First-principles data

a-SiO2 slab with 4.1 surface OH per nm², acetone adsorbed, 1.45 nm² surface unit cell; optB88-vdW//r2SCAN+rVV10 (remark: not checked against measurements; one patch of a glass that a learned potential made; the slab has a lower form); energy of molecular adsorption, with negative values meaning bound: -1.30 eV
clean W(110), MoCl5 adsorbed on a full inhibitor layer of trimethylamine (bound by NMe3 → C3H8N* + ½ H2; 3.4 per nm²), 1.48 nm² surface unit cell; optB88-vdW//r2SCAN+rVV10 (remark: not checked against measurements); energy of molecular adsorption, with negative values meaning bound: -3.50 eV
amorphous Si3N4 with 4.3 NH2 and 4.3 NH per nm², RuO4 adsorbed on a full inhibitor layer of pivalic acid (bound by tBuCOOH + NH2* → C5H9O2* + NH3; 3.4 per nm²), less one molecule per cell,, 1.16 nm² cell; rev-vdW-DF2//r2SCAN+rVV10 (remark: not checked against measurements; one patch of a glass that a learned potential made; the slab has a lower form); energy of molecular adsorption, with negative values meaning bound: -0.59 eV
amorphous Al2O3 with 7.2 OH per nm², Mo(CO)6 adsorbed on a full inhibitor layer of methanesulfonic acid (bound by MeSO3H + OH* → CH3SO3* + H2O; 3.6 per nm²), less one molecule per cell,, 1.11 nm² cell; ωB97M-V//r2SCAN+rVV10 (remark: not checked against measurements; one patch of a glass that a learned potential made; the slab has a lower form); energy of molecular adsorption, with negative values meaning bound: -0.83 eV